Computed values

| Formula | Space group | System | Functional | Result |
|---|---|---|---|---|
| Sr2CaTi3O9 | P4/mmm | at 6 GPa | LAK | electron effective mass m* 0.60 m₀ |
| Si7C6Ge | R3m | at 4 GPa | LDA | mean density of states in a window of roughly ±0.4 eV centred on E_F 0.125 states/eV per atom |